DFT results

monoclinic In<sub>2</sub>V<sub>2</sub>O<sub>7</sub> in #8, (110) surface, terminated by O over V, from the bulk band edges
functional: r2SCAN+U
EA: 4.52 eV

alpha-aluminum(III) oxide, F–Zr complex (F<sub>O</sub>–Zr<sub>Al</sub>)
functional: HSE06
remark: some electrons of F_O–Zr_Al(-3) may be the host's own
transition level ε(2−/3−) measured from the VBM: 7.73 eV
transition level ε(2−/3−) measured down from the CBM: 0.37 eV

Si, H migration by the interstitial mechanism, diamond-cubic, charge -1
functional: RPA+ on r2SCAN's orbitals
3D migration barrier: 0.47 eV

Ba3Sc4O9 in R-3m, Mg on Sc's site, site 6c at 0 0 0.28
functional: r2SCAN with HSE06 band edges
no-phonon line energy for electron trapping by the defect in charge state 0: 4.18 eV
Franck-Condon shift d<sub>FC</sub> for capture of an electron by a center of charge 0: 1.33 eV
average vibrational quantum for electron capture by a centre of charge 0: 55 meV
lower bound on the electron–phonon coupling strength (Huang–Rhys S) for electron capture at defect charge 0: 24.4
classical barrier height E<sub>b</sub> for radiationless electron capture at defect charge 0: 1.52 eV
PL peak position for radiative electron capture by the 0 charge state: 2.85 eV

NbIr in P4/mmm, neutral Nb vacancy, Nb-rich
functional: r2SCAN
defect formation energy: 2.54 eV

orthorhombic LiLa<sub>2</sub>HO<sub>3</sub> in #71, (011) surface, terminated by LiH over O, from the bulk band edges
functional: r2SCAN
EA: 2.90 eV

fergusonite yttrium orthoniobate, neutral missing Y atom, Y-rich
functional: r2SCAN
unrelaxed formation energy E<sub>f</sub>: 17.17 eV
change in total magnetic moment: 1 Bohr magnetons

tetragonal Ba<sub>3</sub>Sn<sub>2</sub> in #96, Ge-on-Sn substitution, in the growth that favours it most
functional: r2SCAN with HSE06 band edges
formation energy in the 0 charge state with the Fermi level at the valence band maximum: 0.25 eV